Calculated properties

When a C atom (in C6H18N3O3Zr; bonded to 2 H, N and O) of the adsorbed product of the step O-Zr(NMe2)3* + O3 → O-Zr(NMe2)2(NMeCH2-OOOH)* (earlier: Zr(NMe2)4 binds at O-H and loses NMe2 as HNMe2) on hydroxylated α-cristobalite SiO2(101) (single silanols, 4.9 OH/nm²) (coverage 0.61 per nm²) is calculated with HSE06 ΔSCF on r²SCAN+rVV10 geometries (remark: not checked against measurements; the product may have lower forms), the core-level C 1s binding-energy shift (relative to C bonded to 3 H and N in gaseous Zr(NMe2)4, a mean over 8 such atoms) is 1.86 eV. When a C atom (in C13H17HfO; bonded to H, 2 C and Hf; one of 6 alike) of reacted Hf(MeCp)2Me(OMe) (split into C13H17HfO (on Ru) and CH3 (on Ru)) on bare Ru(0001) (coverage 0.63 per nm²) is calculated with RPBE ΔSCF on r²SCAN+rVV10 geometries (remark: not checked against measurements; other products may be lower; a charge-transfer final state, so the main line may lie higher), the core-level C 1s binding-energy shift (relative to C bonded to H, 2 C and Hf in gaseous Hf(MeCp)2Me(OMe), a weighted mean over 8 such atoms, after adding the adsorbate-free surface's work function) is -0.24 eV. We ran PBEsol ΔSCF on r²SCAN+rVV10 geometries on a C atom (in C6H18N3Sn; bonded to 3 H and N; C-N 1.45 Å) of the adsorbed product of the step Sn(NMe2)4 → Sn(NMe2)3* + NMe2* on clean (-111)-oriented monoclinic HfO2 surface (coverage 0.76 per nm²) (remark: not checked against measurements; the product may have lower forms) and found that its core-level C 1s binding-energy shift (relative to C bonded to 3 H and N in gaseous Sn(NMe2)4) is -0.29 eV. We ran r²SCAN ΔSCF on r²SCAN+rVV10 geometries on a C atom (bonded to 3 H and N; one of 2 alike) of intact adsorbed SiMe3(NMe2) on clean amorphous Al2O3 (coverage 0.90 per nm²) (remark: not checked against measurements; one small patch, and a learned potential made the glass; at best metastable, as a reacted form is lower) and found that its core-level C 1s binding-energy shift (relative to C bonded to 3 H and N in gaseous SiMe3(NMe2)) is 0.61 eV, its initial-state part of the C 1s shift (relative to C bonded to 3 H and N in gaseous SiMe3(NMe2)) is 1.51 eV and its final-state (screening) part of the C 1s shift (relative to C bonded to 3 H and N in gaseous SiMe3(NMe2)) is -0.90 eV.